Computed values

1. CrCuSi2Te6 in #146: r2SCAN meta-GGA (remark: doubtful: it includes the strain energy of another functional's geometry) ΔE_mix vs. R-3 CrSiTe3 and R-3 CuSiTe3 15.48 meV per atom